| Formula | Space group | Theory | Remark | Result |
|---|---|---|---|---|
| Ge4Sn2SiC | Pm | LDA | - | mean density of states in a window of roughly ±0.4 eV centred on EF 0.241 states/eV per atom; enthalpy of mixing ΔH_mix from the Pm end members Ge₄Si₃C and Ge₄Sn₃C 70.18 meV/atom |
| Cr2Fe3CoGa2C2 | Fmmm | GGA-PBEsol | - | mean density of states in a window of roughly ±0.4 eV centred on EF 0.880 states/eV per atom; electron spin polarization in an energy window around EF -10.21 %; Voigt–Reuss–Hill shear modulus 124.3 GPa; Hill-averaged Young's modulus 314.9 GPa; ω_max(Γ) of the simulation cell 799.2 cm⁻¹; largest on-site spin moment 1.078 Bohr magnetons |
| Ta₂CrMn₂Co | No. 12 | GGA-PBEsol | - | mean density of states in a window of roughly ±0.4 eV centred on EF 1.259 states/eV per atom; Voigt–Reuss–Hill shear modulus 109.3 GPa; Hill-averaged Young's modulus 289.3 GPa; ω_max(Γ) of the simulation cell 343.6 cm⁻¹; enthalpy of mixing ΔH_mix from the R3̄m end members Ta₂CrMn₃ and Ta₂CrCo₃ -10.94 meV/atom; Voigt-Reuss-Hill Poisson ratio ν_VRH 0.323 |
| Sc3CoRuNi | I4/mmm | r²SCAN | doubtful: a missing or small moment may come from starting with too little spin, or none | mean density of states in a window of roughly ±0.4 eV centred on EF 0.411 states/eV per atom; ω_max(Γ) of the simulation cell 314.8 cm⁻¹; enthalpy of mixing ΔH_mix from the P4/mmm end members Sc₃Ru₂Ni and Sc₃Co₂Ni 18.01 meV/atom |